Formula, System, Theory, Remark, Result
elementary step COH* + * → CO* + H* on CoSi2(111) with Si termination, -, harmonic transition-state theory on RPBE//rev-vdW-DF2, -, log₁₀ of the forward rate constant k_f (s⁻¹) at 200 °C 8.2; log₁₀ of the forward rate constant k_f (s⁻¹) at 300 °C 9.0; log₁₀ of the forward rate constant k_f (s⁻¹) at 400 °C 9.6; log10 of the backward rate constant in site⁻¹ s⁻¹ at 300 °C and unit coverages -5.1
bond scission in CH3C(CH2)N* yielding CH3C(CH)N* + H* on hexagonal MoSi2(10-11) terminated by Si atoms, -, harmonic transition-state theory on r²SCAN+rVV10//rev-vdW-DF2, the same calculation in rev-vdW-DF2 missed its lab check on barriers, log₁₀ of the forward rate constant k_f (s⁻¹) at 200 °C 5.1; log₁₀ of the forward rate constant k_f (s⁻¹) at 300 °C 6.5; log₁₀ of the forward rate constant k_f (s⁻¹) at 400 °C 7.4; log10 of the backward rate constant in site⁻¹ s⁻¹ at 300 °C and unit coverages 2.4
the reaction cymene* → cyclo[C(C(CH3)2)CHCHC(CH3)CHCH]* + H* on Ru(10-11), cymene: p-cymene, harmonic transition-state theory on rev-vdW-DF2, this method missed its lab check on barriers, log₁₀ of the forward rate constant k_f (s⁻¹) at 200 °C 12.6; log₁₀ of the forward rate constant k_f (s⁻¹) at 300 °C 12.6; log₁₀ of the forward rate constant k_f (s⁻¹) at 400 °C 12.6; log10 of the backward rate constant in site⁻¹ s⁻¹ at 300 °C and unit coverages 7.0; log10 of the reaction probability per incident gas molecule at 300 °C 0.0
the reaction cyclo[CH2CH2CH2CH2CH2]* → cyclo[CH2CH2CH2CH2CH]* + H* on Si-terminated C49-TiSi2(021) (axes a < c < b), -, harmonic transition-state theory on r²SCAN+rVV10//rev-vdW-DF2, the same calculation in rev-vdW-DF2 missed its lab check on barriers, log₁₀ of the forward rate constant k_f (s⁻¹) at 200 °C -0.4; log₁₀ of the forward rate constant k_f (s⁻¹) at 300 °C 1.8; log₁₀ of the forward rate constant k_f (s⁻¹) at 400 °C 3.4; log10 of the backward rate constant in site⁻¹ s⁻¹ at 300 °C and unit coverages -3.7; log10 of the reaction probability per incident gas molecule at 300 °C -10.7
reaction of adsorbed N(CH3)2 with adsorbed CH3OH to form adsorbed HN(CH3)2 and CH3O on Mo(321), -, harmonic transition-state theory on r²SCAN+rVV10//rev-vdW-DF2, the same calculation in rev-vdW-DF2 missed its lab check on barriers, "log10 of the forward rate constant in s⁻¹ at 200 °C, per site at unit coverages 6.6; log10 of the forward rate constant in s⁻¹ at 300 °C, per site at unit coverages 7.7; log10 of the forward rate constant in s⁻¹ at 400 °C, per site at unit coverages 8.4; log10 of the backward rate constant in site⁻¹ s⁻¹ at 300 °C and unit coverages 3.2"
elementary step HCN* + * → CN* + H* on Rh(211), -, harmonic transition-state theory on RPBE//rev-vdW-DF2, -, log₁₀ of the forward rate constant k_f (s⁻¹) at 200 °C 11.0; log₁₀ of the forward rate constant k_f (s⁻¹) at 300 °C 11.5; log₁₀ of the forward rate constant k_f (s⁻¹) at 400 °C 11.8; log10 of the backward rate constant in site⁻¹ s⁻¹ at 300 °C and unit coverages 6.7; log10 of the reaction probability per incident gas molecule at 300 °C 0.0
"Ta(CH3CH(CH2)CH3)I4(ad) → Ta(CH3C(CH2)CH3)I4(ad) + H(ad) (Al3Ta(110) slab, Al termination)", -, harmonic transition-state theory on RPBE//rev-vdW-DF2, -, log₁₀ of the forward rate constant k_f (s⁻¹) at 200 °C 0.2; log₁₀ of the forward rate constant k_f (s⁻¹) at 300 °C 2.5; log₁₀ of the forward rate constant k_f (s⁻¹) at 400 °C 4.2; log10 of the backward rate constant in site⁻¹ s⁻¹ at 300 °C and unit coverages 8.8
MoO(NH)(OH)Cl* → MoO(NH)Cl* + OH* on the Mo/N-terminated β-Mo2N(001) surface, -, harmonic transition-state theory on RPBE//rev-vdW-DF2, -, log₁₀ of the forward rate constant k_f (s⁻¹) at 200 °C 3.6; log₁₀ of the forward rate constant k_f (s⁻¹) at 300 °C 5.3; log₁₀ of the forward rate constant k_f (s⁻¹) at 400 °C 6.5; log10 of the backward rate constant in site⁻¹ s⁻¹ at 300 °C and unit coverages 12.0
reaction Ir(acac)(CO)2* → Ir(acac)(CO)* + CO* on Ir(111) precovered with 6.2 CH3 per nm², "1.61 nm² cell, acac: acetylacetonate", harmonic transition-state theory on optB88-vdW//rev-vdW-DF2, "the same calculation in rev-vdW-DF2 missed its lab check on clean surfaces' barriers; may be too fast, as any rise to the separated fragments isn't counted", "log₁₀ of the forward rate constant k_f (s⁻¹) at 200 °C 9.1; log₁₀ of the forward rate constant k_f (s⁻¹) at 300 °C 9.8; log₁₀ of the forward rate constant k_f (s⁻¹) at 400 °C 10.3; log10 of the reactive sticking probability at 300 °C, assuming no blocking by the layer 0.0"
Ti(NH2)Cl2 + H → Ti(NH2)Cl + HCl reaction with all species adsorbed on N/Ti-terminated TiN(100), -, harmonic transition-state theory on optB88-vdW//rev-vdW-DF2, "the same calculation in rev-vdW-DF2 missed its lab check on barriers; only an estimate, as no saddle converged; a reactant or product has no intact minimum", "log10 of the forward rate constant in s⁻¹ at 200 °C, per site at unit coverages -9.3; log10 of the forward rate constant in s⁻¹ at 300 °C, per site at unit coverages -5.3; log10 of the forward rate constant in s⁻¹ at 400 °C, per site at unit coverages -2.4"
"CHCCH* dissociation to CHC* + CH* on Si-precovered NiSi(111) (Ni/Si termination, 10.4 Si adatoms nm⁻²)", simulation cell of 1.16 nm² in the surface plane, harmonic transition-state theory on rev-vdW-DF2, this method missed its lab check on clean surfaces' barriers; the surface itself rearranges, log₁₀ of the forward rate constant k_f (s⁻¹) at 200 °C -9.6; log₁₀ of the forward rate constant k_f (s⁻¹) at 300 °C -5.5; log₁₀ of the forward rate constant k_f (s⁻¹) at 400 °C -2.6; log10 of the backward rate constant in site⁻¹ s⁻¹ at 300 °C and unit coverages -6.9
SiHCH3* → CH3* + SiH* on Cu(111), -, harmonic transition-state theory on optB88-vdW//rev-vdW-DF2, the same calculation in rev-vdW-DF2 missed its lab check on barriers, log₁₀ of the forward rate constant k_f (s⁻¹) at 200 °C 0.6; log₁₀ of the forward rate constant k_f (s⁻¹) at 300 °C 2.7; log₁₀ of the forward rate constant k_f (s⁻¹) at 400 °C 4.3; log10 of the backward rate constant in site⁻¹ s⁻¹ at 300 °C and unit coverages 10.2
the reaction AlH2(N(CH3)2)* → AlH(N(CH3)2)* + H* on Al/Ni-terminated NiAl(110), -, harmonic transition-state theory on rev-vdW-DF2, this method missed its lab check on barriers, log₁₀ of the forward rate constant k_f (s⁻¹) at 200 °C 12.4; log₁₀ of the forward rate constant k_f (s⁻¹) at 300 °C 12.6; log₁₀ of the forward rate constant k_f (s⁻¹) at 400 °C 12.8; log10 of the backward rate constant in site⁻¹ s⁻¹ at 300 °C and unit coverages 11.7; log10 of the reaction probability per incident gas molecule at 300 °C 0.0
the reaction COOH* → COH* + O* on W(110), -, harmonic transition-state theory on optB88-vdW//rev-vdW-DF2, the same calculation in rev-vdW-DF2 missed its lab check on barriers, log₁₀ of the forward rate constant k_f (s⁻¹) at 200 °C 11.3; log₁₀ of the forward rate constant k_f (s⁻¹) at 300 °C 11.6; log₁₀ of the forward rate constant k_f (s⁻¹) at 400 °C 11.9; log10 of the backward rate constant in site⁻¹ s⁻¹ at 300 °C and unit coverages -3.6
elementary step CH3CHCH3* + * → CH3CCH3* + H* on NiSi2(111) with Si termination, -, harmonic transition-state theory on r²SCAN+rVV10//rev-vdW-DF2, the same calculation in rev-vdW-DF2 missed its lab check on barriers, log₁₀ of the forward rate constant k_f (s⁻¹) at 200 °C -5.5; log₁₀ of the forward rate constant k_f (s⁻¹) at 300 °C -2.3; log₁₀ of the forward rate constant k_f (s⁻¹) at 400 °C 0.0; log10 of the backward rate constant in site⁻¹ s⁻¹ at 300 °C and unit coverages 6.9
dissociation of adsorbed AlH(CH3)Cl into adsorbed AlH(CH3) and Cl on the Al/Sc-terminated Al3Sc(111) surface, -, harmonic transition-state theory on rev-vdW-DF2, this method missed its lab check on barriers, log₁₀ of the forward rate constant k_f (s⁻¹) at 200 °C 12.1; log₁₀ of the forward rate constant k_f (s⁻¹) at 300 °C 12.2; log₁₀ of the forward rate constant k_f (s⁻¹) at 400 °C 12.2; log10 of the backward rate constant in site⁻¹ s⁻¹ at 300 °C and unit coverages 9.0; log10 of the reaction probability per incident gas molecule at 300 °C 0.0
surface reaction W(CH3)6* + H* → W(CH3)5* + CH4* on the Si-terminated (112) surface of tetragonal WSi2, -, harmonic transition-state theory on optB88-vdW//rev-vdW-DF2, the same calculation in rev-vdW-DF2 missed its lab check on barriers, "log10 of the forward rate constant in s⁻¹ at 200 °C, per site at unit coverages 1.5; log10 of the forward rate constant in s⁻¹ at 300 °C, per site at unit coverages 3.3; log10 of the forward rate constant in s⁻¹ at 400 °C, per site at unit coverages 4.6; log10 of the backward rate constant in site⁻¹ s⁻¹ at 300 °C and unit coverages -5.1"
dissociation of adsorbed (CH3)3CN to adsorbed CH3C(CH3)N and CH3 on N-terminated ε-TaN(10-11), -, harmonic transition-state theory on r²SCAN+rVV10//rev-vdW-DF2, the same calculation in rev-vdW-DF2 missed its lab check on barriers, log₁₀ of the forward rate constant k_f (s⁻¹) at 200 °C 1.1; log₁₀ of the forward rate constant k_f (s⁻¹) at 300 °C 3.2; log₁₀ of the forward rate constant k_f (s⁻¹) at 400 °C 4.7; log10 of the backward rate constant in site⁻¹ s⁻¹ at 300 °C and unit coverages -0.2
dissociation of adsorbed SiCl2 into adsorbed SiCl and Cl on the Si/Ti-terminated Ti5Si3(0001) surface, -, harmonic transition-state theory on rev-vdW-DF2, "this method missed its lab check on barriers; the program warned about an electronic state; the barrier may be too low, as DFT didn't follow the whole path; the saddle is mainly another motion than the bond's breaking", log₁₀ of the forward rate constant k_f (s⁻¹) at 200 °C 6.3; log₁₀ of the forward rate constant k_f (s⁻¹) at 300 °C 7.5; log₁₀ of the forward rate constant k_f (s⁻¹) at 400 °C 8.3; log10 of the backward rate constant in site⁻¹ s⁻¹ at 300 °C and unit coverages -0.4; log10 of the reaction probability per incident gas molecule at 300 °C 0.0
cyclo[CH(SiI3)CHCHCHCH](a) → Cp(a) + SiI3(a) step on a NbSi2(10-12) slab with Si termination, -, harmonic transition-state theory on r²SCAN+rVV10//rev-vdW-DF2, the same calculation in rev-vdW-DF2 missed its lab check on barriers, log₁₀ of the forward rate constant k_f (s⁻¹) at 200 °C 3.3; log₁₀ of the forward rate constant k_f (s⁻¹) at 300 °C 5.3; log₁₀ of the forward rate constant k_f (s⁻¹) at 400 °C 6.6; log10 of the backward rate constant in site⁻¹ s⁻¹ at 300 °C and unit coverages -1.7; log10 of the reaction probability per incident gas molecule at 300 °C -0.4
elementary step HCO* + * → CO* + H* on TaSi2(10-12) with Si termination, -, harmonic transition-state theory on r²SCAN+rVV10//rev-vdW-DF2, the same calculation in rev-vdW-DF2 missed its lab check on barriers; the surface itself rearranges, log₁₀ of the forward rate constant k_f (s⁻¹) at 200 °C 4.9; log₁₀ of the forward rate constant k_f (s⁻¹) at 300 °C 6.5; log₁₀ of the forward rate constant k_f (s⁻¹) at 400 °C 7.6; log10 of the backward rate constant in site⁻¹ s⁻¹ at 300 °C and unit coverages 2.8
the reaction Ni(cyclo[CCHCHCHCH])(CH2CHCH2)* → Ni(CH2CHCH2)* + cyclo[CCHCHCHCH]* on Ni(111), -, harmonic transition-state theory on RPBE//rev-vdW-DF2, "no saddle, and the path may rise further", log₁₀ of the forward rate constant k_f (s⁻¹) at 200 °C 6.1; log₁₀ of the forward rate constant k_f (s⁻¹) at 300 °C 7.3; log₁₀ of the forward rate constant k_f (s⁻¹) at 400 °C 8.2; log10 of the backward rate constant in site⁻¹ s⁻¹ at 300 °C and unit coverages 11.7
the reaction Al(CH3)2(Cp)* → Al(CH3)2* + (Cp)* on Al/Rh-terminated RhAl(110), -, harmonic transition-state theory on r²SCAN+rVV10//rev-vdW-DF2, "the same calculation in rev-vdW-DF2 missed its lab check on barriers; only an estimate, as no saddle converged", log₁₀ of the forward rate constant k_f (s⁻¹) at 200 °C 9.3; log₁₀ of the forward rate constant k_f (s⁻¹) at 300 °C 10.1; log₁₀ of the forward rate constant k_f (s⁻¹) at 400 °C 10.7; log10 of the backward rate constant in site⁻¹ s⁻¹ at 300 °C and unit coverages 9.9; log10 of the reaction probability per incident gas molecule at 300 °C 0.0
the reaction HN(CH3)2* → N(CH3)2* + H* on Al/Ir-terminated IrAl(110), -, harmonic transition-state theory on r²SCAN+rVV10//rev-vdW-DF2, the same calculation in rev-vdW-DF2 missed its lab check on barriers, log₁₀ of the forward rate constant k_f (s⁻¹) at 200 °C 4.2; log₁₀ of the forward rate constant k_f (s⁻¹) at 300 °C 5.7; log₁₀ of the forward rate constant k_f (s⁻¹) at 400 °C 6.8; log10 of the backward rate constant in site⁻¹ s⁻¹ at 300 °C and unit coverages 4.2; log10 of the reaction probability per incident gas molecule at 300 °C -0.6
the reaction chd* → cyclo[CH2CHCHCHCHCH]* + H* on Ru/Si-terminated CsCl-type RuSi(110), "chd: 1,3-cyclohexadiene", harmonic transition-state theory on RPBE//rev-vdW-DF2, -, log₁₀ of the forward rate constant k_f (s⁻¹) at 200 °C 4.8; log₁₀ of the forward rate constant k_f (s⁻¹) at 300 °C 6.3; log₁₀ of the forward rate constant k_f (s⁻¹) at 400 °C 7.3; log10 of the backward rate constant in site⁻¹ s⁻¹ at 300 °C and unit coverages 8.2; log10 of the reaction probability per incident gas molecule at 300 °C -12.1
AlH2* + CuI* -> AlH2I* + Cu* on Al-terminated θ-CuAl2 (001), -, harmonic transition-state theory on optB88-vdW//rev-vdW-DF2, the same calculation in rev-vdW-DF2 missed its lab check on barriers; the surface itself rearranges, "log10 of the forward rate constant in s⁻¹ at 200 °C, per site at unit coverages 7.1; log10 of the forward rate constant in s⁻¹ at 300 °C, per site at unit coverages 8.0; log10 of the forward rate constant in s⁻¹ at 400 °C, per site at unit coverages 8.6; log10 of the backward rate constant in site⁻¹ s⁻¹ at 300 °C and unit coverages 10.5"
fragmentation Ti(CH3)2(a) → Ti(CH3)(a) + CH3(a) on (210)-oriented TiSi with silicon termination (axis convention b < c < a), -, harmonic transition-state theory on RPBE//rev-vdW-DF2, -, log₁₀ of the forward rate constant k_f (s⁻¹) at 200 °C 0.2; log₁₀ of the forward rate constant k_f (s⁻¹) at 300 °C 2.3; log₁₀ of the forward rate constant k_f (s⁻¹) at 400 °C 3.8; log10 of the backward rate constant in site⁻¹ s⁻¹ at 300 °C and unit coverages 11.1